DFT results

Formula, Case, Theory, Remark, Result
the gas-phase reaction CH3CH2SH + Si(OCH3)(OSiH3)3 → Si(OH)(OSiH3)3 + CH3CH2SCH3, second reactant: a molecular model of a methoxy group; surface modeled: silica, ωB97M-V//ωB97X-D3(BJ), -, Eckart tunneling factor at the highest transition state (100 °C) 1.4; Eckart tunneling factor at the highest transition state (200 °C) 1.2; Eckart tunneling factor at the highest transition state (300 °C) 1.2; Eckart tunneling factor at the highest transition state (400 °C) 1.1
clean β-Si3N4(0001) surface, "C atom (bonded to 2 C and N) of intact adsorbed aniline, coverage 0.67 per nm²", PBEsol ΔSCF on r2SCAN+rVV10 geometries, "its lab check passed, but had no case like this; the surface is metastable, as it has a lower form", "core-level C 1s binding energy (from the vacuum level of the adsorbate-free surface, calibrated to one measured line) 291.24 eV"